Computed values

YCo3Ga2 (space group P6/mmm, hexagonal); r2SCAN, from the Fermi surface; average plasma frequency: 1.78 eV
Ag2ZnSiS4(10-2) surface (space group Pc, monoclinic); r2SCAN+rVV10; surface energy per unit area: 0.59 J m⁻²
ordered Au2Se0.0625S0.9375 (space group P-43m, cubic); B3LYP; ΔHf: -0.27 eV/atom
Li2NiO2 (space group P-3m1); a search for hops corrected in HSE06 (with a learned potential, which alone relaxed some or all structures) (remark: here with no correction for the supercell's size); HSE06 migration energy for vacancy-mediated O diffusion along the most favorable pathway: 1.64 eV
ZrPt2Cu(100) surface (space group Pmmn, orthorhombic); r2SCAN meta-GGA (remark: on (100), with the saddle 0.62 eV below the gas); Ea(H2O(g) dissociative adsorption, r2SCAN): 0.00 eV
Mg3NiGa3 (space group P-62m, hexagonal); r2SCAN meta-GGA; calculated band gap Eg: 0.00 eV
LiGeTe2 (space group P-1, triclinic); r2SCAN meta-GGA; B0: 19 GPa
TaAlGe (space group Fdd2, orthorhombic); r2SCAN meta-GGA; elongation of the Wulff polyhedron: 1.08; Wulff shape flatness: 1.09; area fraction of the dominant facet family in the Wulff shape: 43.3 %; mean surface energy of the equilibrium morphology: 1.96 J m⁻²; E_f of a 5 nm nanoparticle: -0.049 eV/atom; equilibrium crystal shape (ECS) sphericity Ψ: 0.96
AgZnB4C16N16 (space group C2/m, monoclinic); r2SCAN+rVV10; calculated band gap Eg: 1.32 eV
FeSi-type RuSi (space group P213, cubic); r2SCAN meta-GGA; lowest E_f (antisite pair): 2.69 eV
Fe6BP (space group C2, monoclinic); r2SCAN meta-GGA; ΔHf: -0.20 eV/atom
double perovskite Ca3TeO6(010) surface; r2SCAN meta-GGA; surface energy per unit area: 1.36 J m⁻²
LaAlH6 (space group R-3m, rhombohedral); HSE06 hybrid DFT; calculated minimum direct energy gap: 4.04 eV; bandgap calculated with spin–orbit coupling (SOC): 3.36 eV; volumetric mass density: 3.72 g/cm3; decomposition energy (negative if stable): -44 meV/atom
chalcopyrite BeSiAs2 (space group I-42d); G0W0 with spin-orbit coupling; calculated band gap Eg: 1.82 eV
TaNb8 (space group I4/mmm); GGA-PBEsol; B0: 185 GPa
GdV6Ge6 (space group P6/mmm); r2SCAN meta-GGA (remark: the magnetic order is undecided); largest atomic magnetic moment: 7.05 μ_B; saturation magnetization: 0.40 T; Fermi-level spin polarization magnitude: 4 %; FM stabilisation energy against the most favourable competing order: 0.0 meV per magnetic atom
Y8Sc24N32Br (space group P1), no spin; r2SCAN meta-GGA; ΔHf: -1.97 eV/atom
Ba9Ca17ScO27 (space group P3m1, trigonal); r2SCAN0; calculated band gap Eg: 0.00 eV
Sm2SiO5 (space group P21/c, monoclinic); r2SCAN meta-GGA; V/N: 13.2 A^3/atom
CoAs2O6 (space group P-31m), (0001) surface; r2SCAN meta-GGA; anion-site hydrogen adsorption energy ΔE_ads: -0.20 eV
PrNi3 (space group R-3m); r2SCAN meta-GGA (remark: 4f moments left out; the magnetic order is undecided); largest atomic magnetic moment: 0.36 μ_B; saturation magnetization: 0.10 T; Fermi-level spin polarization magnitude: 39 %; FM stabilisation energy against the most favourable competing order: 1 meV per magnetic atom [experimental value: saturation moment per atom = 0.393 μB]
Sc3GaO (space group Pm-3m); r2SCAN+rVV10; magnetic moment: 0.00 μB/atom
MnIr3(10-12) surface (space group P63/mmc, hexagonal); r2SCAN meta-GGA; surface energy per unit area: 2.61 J m⁻²
Co2AlSn2 (space group P-3m1, trigonal); r2SCAN meta-GGA; ΔHf: -0.06 eV/atom